We ran PBEsol ΔSCF on r2SCAN geometries on Ge on Zr's site next to interstitial F in monoclinic ZrO2 (P21/c) (charge -1, on the O site with 3 Zr at 2.05 to 2.16 Å, atom: F with 3 Zr at 2.17 to 2.45 Å, 7 O at 2.39 to 2.77 Å and 1 Ge at 2.71 Å, part of the defect) (remark: such values missed their lab check, which had only other elements) and found that its F 1s core-level binding energy shift relative to substitutional F on the O site in charge state +1 is -1.57 eV.
When arsenic replacing silicon adjacent to the fluorine interstitial in low quartz (SiO2) (charge 0, atom: F with 1 As at 1.77 Å, part of the defect) is calculated with PBEsol ΔSCF on r2SCAN geometries (remark: such values missed their lab check, which had only other elements), the F 1s core-level binding energy shift relative to substitutional F on the O site in charge state +1 is -5.21 eV.
We ran PBEsol ΔSCF on r2SCAN geometries on aluminum replacing hafnium adjacent to fluorine replacing oxygen in monoclinic HfO2 (charge 0, on the O site with 3 Hf at 2.04 to 2.14 Å, atom: F with 2 Hf at 2.16 to 2.24 Å, 1 Al at 2.36 Å and 5 O at 2.57 to 2.79 Å, part of the defect) (remark: such values missed their lab check, which had only other elements) and found that its F 1s core-level binding energy shift relative to substitutional F on the O site in charge state +1 is -1.02 eV.
We ran RPBE ΔSCF on r2SCAN+rVV10 geometries on an F atom (in F4W; bonded to W, and to Ru of the surface; one of 2 alike) of the adsorbed product of the step WF5* → WF4* + F* (earlier: WF6 dissociates at its bond to F) on Ru(0001) (clean surface) (areal coverage of 0.99 per square nanometer) (remark: not checked against measurements; the product may have lower forms) and found that its BE(F 1s) + Φ(adsorbate-free surface) − BE(F 1s, F bonded to W in WF6 gas) is -3.68 eV.
We ran HSE06 ΔSCF on r2SCAN+rVV10 geometries on an F atom (bonded to Al of the surface) of intact adsorbed SF4 on amorphous Al2O3 with 7.2 OH per nm² (coverage 0.90 per nm²) (remark: not checked against measurements; one small patch, and a learned potential made the glass; the surface is metastable, as it has a lower form; partly dissociated, with a bond stretched by over 18%; at best metastable, as a reacted form is lower) and found that its F 1s core-level shift relative to F bonded to S in gas-phase SF4 (heavy-atom neighbor at 1.66 Å) is -2.15 eV.
When an F atom (in F5W; bonded to W, and to Al of the surface; F-W 2.07 Å, F-surface Al 1.87 Å; one of 2 alike) of reacted WF6 (split into F5W (on Al and Ni) and F (on Al)) on bare NiAl (110) substrate (areal coverage of 1.08 per square nanometer) is calculated with r2SCAN ΔSCF on r2SCAN+rVV10 geometries (remark: not checked against measurements; other products may be lower), the BE(F 1s) + Φ(adsorbate-free surface) − BE(F 1s, F bonded to W in WF6 gas) is -3.28 eV, the F 1s CLS in the initial-state approximation, relative to F bonded to W in gas-phase WF6, after addition of the adsorbate-free slab's work function is -0.73 eV and the final-state term of ΔBE(F 1s) vs. F bonded to W in gas-phase WF6, after adding the work function Φ of the adsorbate-free surface is -2.55 eV.
We ran r2SCAN ΔSCF on the fluorine interstitial adjacent to the fluorine interstitial in InGaZnO4 (P2/m) (Ga and Zn ordered in rows, charge 0, on the O site with 2 Ga at 1.89 to 1.90 Å and 2 Zn at 1.99 to 2.34 Å, atom: F with 1 Ga at 1.90 Å, 2 Zn at 1.93 to 2.38 Å and 1 F at 2.42 Å, part of the defect) (remark: such values missed their lab check, which had only other elements) and found that its F 1s core-level binding energy shift relative to substitutional F on the O site in charge state +1 is -1.06 eV, its initial-state contribution to the F 1s core-level shift relative to substitutional F on the O site in charge state +1 is -1.45 eV and its final-state screening term in ΔEB(F 1s) relative to F_O(q = +1) is 0.39 eV.
We ran HSE06 ΔSCF on r2SCAN geometries on F on O's site next to F on O's site in rutile TiO2 (P42/mnm) (charge +2, atom: F with 3 Ti at 2.11 Å and 3 O at 2.54 to 2.74 Å, part of the defect) (remark: such values missed their lab check, which had only other elements) and found that its F 1s core-level binding energy shift relative to substitutional F on the O site in charge state +1 is -0.03 eV.
We ran PBEsol ΔSCF on r2SCAN+rVV10 geometries on an F atom (bonded to B, and to Ir of the surface) of intact adsorbed BF3 on p(2×2)-O/Ir(111) (0.25 ML, fcc hollow) (areal coverage of 0.98 per square nanometer) (remark: not checked against measurements; a bond of the surface opens) and found that its BE(F 1s) + Φ(adsorbate-free surface) − BE(F 1s, F bonded to B in BF3 gas) is -4.63 eV.
We ran PBEsol ΔSCF on r2SCAN geometries on fluorine replacing oxygen adjacent to fluorine replacing oxygen in ordered Hf0.5Zr0.5O2 (Pc) (polar orthorhombic phase, Hf and Zr in alternate (001) planes, charge -2, on the O site with 2 Zr at 2.04 to 2.16 Å and 1 Hf at 2.13 Å and the O site with 2 Zr at 2.03 to 2.16 Å and 1 Hf at 2.13 Å, atom: F with 1 Hf at 2.16 Å, 2 Zr at 2.20 to 2.37 Å, 4 O at 2.52 to 2.75 Å and 1 F at 2.53 Å, part of the defect) (remark: such values missed their lab check, which had only other elements) and found that its F 1s core-level binding energy shift relative to substitutional F on the O site in charge state +1 is -0.72 eV.
When an F atom (in F3Si; bonded to Si; one of 2 alike) of reacted SiF4 (split into F3Si (on Ru) and F (on Al and Ru)) on bare RuAl (110) substrate (areal coverage of 1.00 per square nanometer) is calculated with PBEsol ΔSCF on r2SCAN+rVV10 geometries (remark: not checked against measurements; other products may be lower), the BE(F 1s) + Φ(adsorbate-free surface) − BE(F 1s, F bonded to Si in SiF4 gas) is -4.51 eV.
We ran r2SCAN ΔSCF on r2SCAN+rVV10 geometries on an F atom (bonded to Si, and to W of the surface; F-Si 1.84 Å, F-surface W 2.12 Å; one of 2 alike) of intact adsorbed SiF4 on W(110) (clean surface) (areal coverage of 0.88 per square nanometer) (remark: not checked against measurements; partly dissociated, with a bond stretched by over 18%; at best metastable, as a reacted form is lower) and found that its BE(F 1s) + Φ(adsorbate-free surface) − BE(F 1s, F bonded to Si in SiF4 gas) is -4.89 eV, its F 1s CLS in the initial-state approximation, relative to F bonded to Si in gas-phase SiF4, after addition of the adsorbate-free slab's work function is -0.73 eV and its final-state term of ΔBE(F 1s) vs. F bonded to Si in gas-phase SiF4, after adding the work function Φ of the adsorbate-free surface is -4.16 eV.
When an F atom (bonded to Si of the surface; one of 3 alike) of reacted ClF3 (split into Cl (on Si) and 3 × F (on Si)) on Si(100)(2×1) with 0.5 ML NH2 and 0.5 ML H paired on each dimer, with NH2 confined to one side of the row (areal coverage of 0.85 per square nanometer) is calculated with HSE06 ΔSCF on r2SCAN+rVV10 geometries (remark: not checked against measurements; other products may be lower), the F 1s CLS w.r.t. site-averaged Cl-bound F in ClF3(g) is -3.86 eV.
When an F atom (bonded to 3 Mo of the surface; one of 6 alike) of reacted SF6 (split into S (on Mo) and 6 × F (on Mo)) on bare Mo(110) (coverage 0.89 per nm²) is calculated with RPBE ΔSCF on r2SCAN+rVV10 geometries (remark: not checked against measurements; other products may be lower), the BE(F 1s) + Φ(adsorbate-free surface) − BE(F 1s, F bonded to S in SF6 gas) is -5.54 eV.
When an F atom (bonded to Ge of the surface) of reacted NF3 (split into F2N (on Ge) and F (on Ge)) on clean Ge(100)-p(2×2) surface with asymmetric dimers (areal coverage of 0.78 per square nanometer) is calculated with PBEsol ΔSCF on r2SCAN+rVV10 geometries (remark: not checked against measurements; other products may be lower), the ΔBE(F 1s) vs. F bonded to N in NF3(g) is -5.90 eV.
We ran r2SCAN ΔSCF on r2SCAN+rVV10 geometries on an F atom (bonded to Si of the surface) of reacted SiF2 (split into FSi (on Ni and Si) and F (on Si)) on pristine (010) facet of Pnma NiSi (smallest lattice constant b) (areal coverage of 0.89 per square nanometer) (remark: not checked against measurements; the thin slab distorts; the surface is metastable, as it has a lower form; other products may be lower) and found that its BE(F 1s) + Φ(adsorbate-free surface) − BE(F 1s, F bonded to Si in SiF2 gas) is -3.44 eV, its F 1s CLS in the initial-state approximation, relative to F bonded to Si in gas-phase SiF2, after addition of the adsorbate-free slab's work function is -0.44 eV and its final-state term of ΔBE(F 1s) vs. F bonded to Si in gas-phase SiF2, after adding the work function Φ of the adsorbate-free surface is -3.00 eV.
When fluorine replacing nitrogen adjacent to a vacancy on the gallium sublattice in hexagonal GaN (charge -1, atom: F with 3 Ga at 2.06 to 2.09 Å, part of the defect) is calculated with PBEsol ΔSCF on r2SCAN geometries (remark: such values missed their lab check, which had only other elements), the F 1s core-level binding energy shift relative to substitutional F on the N site in charge state +2 is -1.15 eV.
When an F atom (in F5W; bonded to W; one of 3 alike) of reacted WF6 (split into F5W (on Al) and F (on Al)) on Al(111) (clean surface) (areal coverage of 0.91 per square nanometer) is calculated with PBEsol ΔSCF on r2SCAN+rVV10 geometries (remark: not checked against measurements; other products may be lower), the BE(F 1s) + Φ(adsorbate-free surface) − BE(F 1s, F bonded to W in WF6 gas) is -4.86 eV.
We ran r2SCAN ΔSCF on r2SCAN+rVV10 geometries on an F atom (bonded to Al of the surface; accepting an H bond from F, accepting 2 H bonds from N) of reacted F2 (split into HF (with H from the slab, with no bond to the surface) and F (on Al)) on AlN(0001) surface with 3/4 of the topmost Al atoms terminated by NH2 and the remaining 1/4 by NH3 (areal coverage of 1.00 per square nanometer) (remark: not checked against measurements; the slab has an unscreened polarization field; other products may be lower) and found that its F 1s binding energy shift relative to F bonded to F in gas-phase F2 is -7.10 eV, its initial-state (IS) contribution to the F 1s core-electron binding energy (CEBE) shift from F bound to another F atom in gaseous F2 is -4.50 eV and its final-state contribution to the F 1s core-level shift relative to F bonded to F in gas-phase F2 is -2.60 eV.
We ran RPBE ΔSCF on r2SCAN+rVV10 geometries on an F atom (bonded to Ta of the surface; one of 2 alike) of reacted CF4 (split into CF2 (on Ta) and 2 × F (on Ta)) on bare, distorted (100) surface of cubic TaN (areal coverage of 0.65 per square nanometer) (remark: not checked against measurements; the thin slab distorts; the surface is metastable, as it has a lower form; the slab is probably too thin, so it may be 0.4 eV off; other products may be lower) and found that its BE(F 1s) + Φ(adsorbate-free surface) − BE(F 1s, F bonded to C in CF4 gas) is -7.72 eV.
We ran PBEsol ΔSCF on r2SCAN+rVV10 geometries on an F atom (bonded to Ti; one of 2 alike) of intact adsorbed TiF4 on (0001) surface of β-Si3N4 with NH2 and NH coverages of 6.0 and 6.0 nm⁻² (areal coverage of 0.67 per square nanometer) (remark: not checked against measurements) and found that its ΔBE(F 1s) vs. F bonded to Ti in TiF4(g) is -4.08 eV.
We ran r2SCAN ΔSCF on fluorine replacing carbon in 4H-SiC (P6_3mc) (4H polytype, charge -1, on the C site with 4 Si at 1.88 to 1.90 Å, atom: F with 1 Si at 1.63 Å, part of the defect) (remark: such values missed their lab check, which had only other elements) and found that its F 1s core-level binding energy shift relative to substitutional F on the C site in charge state +1 is -1.88 eV, its initial-state contribution to the F 1s core-level shift relative to substitutional F on the C site in charge state +1 is -1.93 eV and its final-state screening term in ΔEB(F 1s) relative to F_C(q = +1) is 0.05 eV.